First-principles data

When a Si dopant on an Al site next to a N vacancy defect (Si_Al–v_N) in w-aluminium nitride (total magnetic moment 1 μB for q = -1 and 0 μB for q = -2, metastable configuration at q = -1) is calculated with HSE06 (remark: one charge is never the lowest (negative U); such values missed their lab check), the free-to-bound emission linewidth at 0 K (hole capture in charge state -2) is 0.50 eV.
When Ge on Si's site next to interstitial H in β-Si3N4 [P63/m] (net spin 1 μB at charge 0 and 0 μB at charge -1) is calculated with HSE06 (remark: it has rearranged away from the named sites; one charge is never the lowest (negative U); such values missed their lab check), the luminescence band width at 0 K for capture of an electron by the defect with charge 0 is 0.59 eV and the free-to-bound emission linewidth at 0 K (hole capture in charge state -1) is 0.52 eV.
When an Au dopant on a Ga site (Au_Ga) in zinc-blende gallium monoarsenide (M_tot = 1 μ_B at q = -1, M_tot = 0 μ_B at q = -2) is calculated with DD-r2SCAN (remark: such values missed their lab check), the luminescence band width at 0 K for capture of an electron by the defect with charge -1 is 0.10 eV and the free-to-bound emission linewidth at 0 K (hole capture in charge state -2) is 0.10 eV.
We ran HISS on Au on Zn's site in zinc-blende ZnS [F-43m] (net spin 1 μB at charge 0 and 0 μB at charge -1) (remark: such values missed their lab check) and found that its luminescence band width at 0 K for capture of an electron by the defect with charge 0 is 0.20 eV and its free-to-bound emission linewidth at 0 K (hole capture in charge state -1) is 0.18 eV.
We ran r²SCAN on a Ru dopant on a Ti site (Ru_Ti) in rutile titanium(IV) oxide [P4₂/mnm] (M_tot = 2 μ_B at q = 0, M_tot = 1 μ_B at q = -1) (remark: depends on the cell's size; the host also self-traps holes; such values missed their lab check) and found that its free-to-bound emission linewidth at 0 K (hole capture in charge state -1) is 0.46 eV.
We ran DD-r2SCAN on a N dopant on a C site next to a Si vacancy defect (N_C–v_Si) in 4H-carborundum (C_h–Si_k site pair, total magnetization 2 μ_B (q = -1) and 1 μ_B (q = -2)) (remark: such values missed their lab check) and found that its luminescence band width at 0 K for capture of an electron by the defect with charge -1 is 0.36 eV and its free-to-bound emission linewidth at 0 K (hole capture in charge state -2) is 0.38 eV.
When Ag on Ga's site in zinc-blende GaP [F-43m] (net spin 3 μB at charge +1 and 2 μB at charge 0) is calculated with DD-r2SCAN (remark: the spin is unsure; such values missed their lab check), the luminescence band width at 0 K for capture of an electron by the defect with charge +1 is 0.13 eV.
We ran HISS on a Pb dopant on an Al site (Pb_Al) in alpha-aluminum(III) oxide [R3̄c] (M_tot = 1 μ_B at q = 0, M_tot = 0 μ_B at q = -1) (remark: such values missed their lab check) and found that its luminescence band width at 0 K for capture of an electron by the defect with charge 0 is 0.70 eV and its free-to-bound emission linewidth at 0 K (hole capture in charge state -1) is 0.65 eV.
When Ta on Cd's site in zinc-blende CdTe [F-43m] (net spin 0 μB at charge +3 and 1 μB at charge +2) is calculated with r²SCAN (remark: such values missed their lab check), the luminescence band width at 0 K for capture of an electron by the defect with charge +3 is 0.14 eV.
We ran HISS on an O vacancy defect (v_O) in quartz-type germanium(IV) oxide (total magnetic moment 1 μB for q = +1 and 0 μB for q = 0, metastable configuration at q = 0) (remark: one charge is never the lowest (negative U); such values missed their lab check) and found that its luminescence band width at 0 K for capture of an electron by the defect with charge +1 is 0.54 eV and its free-to-bound emission linewidth at 0 K (hole capture in charge state 0) is 0.54 eV.
We ran DD-r2SCAN on a substitutional Bi atom next to N at an interstitial site (Bi_Si–Nᵢ) in diamond cubic elemental silicon [Fd3̄m] (M_tot = 0 μ_B at q = +2, M_tot = 1 μ_B at q = +1) (remark: such values missed their lab check) and found that its luminescence band width at 0 K for capture of an electron by the defect with charge +2 is 0.07 eV.
When a Mg dopant on a Si site next to an O vacancy defect (Mg_Si–v_O) in α-quartz silicon(IV) oxide (M_tot = 1 μ_B at q = +1, M_tot = 0 μ_B at q = 0) is calculated with HSE06 (remark: such values missed their lab check), the luminescence band width at 0 K for capture of an electron by the defect with charge +1 is 0.70 eV.
When a Li dopant on a Ga site next to a Zn dopant on a Ga site (Li_Ga–Zn_Ga) in wurtzite gallium mononitride (M_tot = 2 μ_B at q = -1, M_tot = 1 μ_B at q = -2) is calculated with r²SCAN (remark: the pair isn't bound at some charges; such values missed their lab check), the luminescence band width at 0 K for capture of an electron by the defect with charge -1 is 0.31 eV and the free-to-bound emission linewidth at 0 K (hole capture in charge state -2) is 0.28 eV.
When an Ir dopant on a Sn site (Ir_Sn) in tetragonal rutile tin(IV) oxide (M_tot = 1 μ_B at q = +2, M_tot = 2 μ_B at q = +1) is calculated with DD-r2SCAN (remark: such values missed their lab check), the luminescence band width at 0 K for capture of an electron by the defect with charge +2 is 0.50 eV.
We ran HISS on Fe on Al's site in rhombohedral LaAlO3 [R-3c] (net spin 4 μB at charge +1 and 5 μB at charge 0) (remark: such values missed their lab check) and found that its luminescence band width at 0 K for capture of an electron by the defect with charge +1 is 0.69 eV.
When a Cu dopant on a Zn site (Cu_Zn) in sphalerite zinc monoselenide (M_tot = 1 μ_B at q = 0, M_tot = 0 μ_B at q = -1) is calculated with r²SCAN (remark: such values missed their lab check), the luminescence band width at 0 K for capture of an electron by the defect with charge 0 is 0.13 eV and the free-to-bound emission linewidth at 0 K (hole capture in charge state -1) is 0.12 eV.
We ran DD-r2SCAN on a Pd dopant on a Ga site (Pd_Ga) in β-gallium sesquioxide (at the Ga site with 6 O neighbors (average distance 2.00 Å), spin moment 1 μB in the 0 charge state and 2 μB in the -1 charge state) (remark: the host also self-traps holes; such values missed their lab check) and found that its free-to-bound emission linewidth at 0 K (hole capture in charge state -1) is 0.57 eV.
We ran HISS on a vacancy of C next to a vacancy of C in C [Fd-3m] (net spin 1 μB at charge +1 and 2 μB at charge 0) (remark: the spin is unsure; such values missed their lab check) and found that its luminescence band width at 0 K for capture of an electron by the defect with charge +1 is 0.24 eV and its free-to-bound emission linewidth at 0 K (hole capture in charge state 0) is 0.21 eV.
We ran HISS on an Ag dopant on an In site (Ag_In) in cubic diindium trioxide (at the In site with 6 O neighbors (average distance 2.18 Å), spin moment 0 μB in the +2 charge state and 1 μB in the +1 charge state) (remark: a lower electronic state was found; such values missed their lab check) and found that its luminescence band width at 0 K for capture of an electron by the defect with charge +2 is 0.50 eV.
We ran DD-r2SCAN on a Be vacancy defect (v_Be) in wurtzite beryllium monoxide [P6₃mc] (M_tot = 2 μ_B at q = 0, M_tot = 1 μ_B at q = -1) (remark: such values missed their lab check) and found that its luminescence band width at 0 K for capture of an electron by the defect with charge 0 is 0.85 eV and its free-to-bound emission linewidth at 0 K (hole capture in charge state -1) is 0.81 eV.
We ran HSE06 on H at an interstitial site (Hᵢ) in cubic boron nitride (total magnetic moment 1 μB for q = 0 and 0 μB for q = -1, metastable configuration at q = 0) (remark: such values missed their lab check) and found that its luminescence band width at 0 K for capture of an electron by the defect with charge 0 is 0.54 eV and its free-to-bound emission linewidth at 0 K (hole capture in charge state -1) is 0.82 eV.
We ran r²SCAN on an As dopant on an O site (As_O) in m-zirconium(IV) oxide (at the O site with 4 Zr neighbors (average distance 2.21 Å), spin moment 1 μB in the +4 charge state and 0 μB in the +3 charge state) (remark: it has rearranged away from the named sites; one charge is never the lowest (negative U); such values missed their lab check) and found that its luminescence band width at 0 K for capture of an electron by the defect with charge +4 is 0.49 eV.
We ran HSE06 on a Cr dopant on a Mg site (Cr_Mg) in B1 magnesium monoxide (M_tot = 2 μ_B at q = +2, M_tot = 3 μ_B at q = +1) (remark: such values missed their lab check) and found that its luminescence band width at 0 K for capture of an electron by the defect with charge +2 is 0.74 eV.
When Ag on Hf's site in HfZrO4 [Pc] (net spin 1 μB at charge -2 and 0 μB at charge -3) is calculated with r²SCAN (remark: such values missed their lab check), the luminescence band width at 0 K for capture of an electron by the defect with charge -2 is 0.53 eV.